Within DFT-HSE06, O substituting for N (next to 1 Al and 3 Ga) in InGa5Al2N8 (space group P-4m2) (1 in 16) is found to have a calculated widest gap near the Fermi level of 2.764 eV and a calculated gap between filled and empty levels of 0.000 eV.

Ni₂Fe₂Co₂Pd (space group Pm, #6) was studied in SevenNet-l3i5 (machine-learned potential), where its shear modulus (Hill average) equals 61.08 GPa, its Young's modulus (Hill average) equals 155.4 GPa, its highest zone-centre vibration of the computed cell equals 370.2 cm⁻¹, its energy of mixing from Ni2Fe2Co3 and Ni2Fe2Pd3 in the R3m structure equals 38.22 meV/atom, its Poisson's ratio (Hill average) equals 0.272 and its longitudinal speed of sound in a polycrystal equals 4.659 km/s.

BiLaO₃ (space group R3c, #161) was studied in DD-RSH-CAM, where its calculated band gap equals 5.16 eV.

Within DFT-r2SCAN, Sr₂NH (101̄0) (space group R3̄m, #166) (6.5 Å thick layer) is found to have a work function of 1.83 eV.

A two-dimensional (2D) nanosheet of CdHgAsBr (space group Pmma, #51) (1 layer thick) was studied in DFT (LDA), where its electron affinity equals 4.37 eV.

Within DFT-HSE06, a neutral H interstitial in Y2RhPt5 (space group Pbam) (32-atom cell) is found to have a density of states within about 0.4 eV of the Fermi level of 0.595 states/eV per atom.

Within MACE-MPA-0 (machine-learned potential), a neutral vacancy on the antimony sublattice (site 6 of 6) in Ga₂Al₂AsSb₃ (space group Pm, #6) (32-atom supercell, referenced to the pure elements) is found to have a defect formation energy of 2.36 eV.

ordered Bi₂Se₀.₅Te₂.₅ (0 1 0) (space group C2/m, #12) (8.7 Å thick layer) was studied in DFT (LDA), where its ionization potential equals 4.97 eV.